Simulation summary

Compound & Symmetry & Case & Method & Volume [A^3/atom] \\
\hline
B4P2AsSb & Amm2, No. 38 & under 2.5 GPa pressure & SCAN+rVV10 & 13.3 \\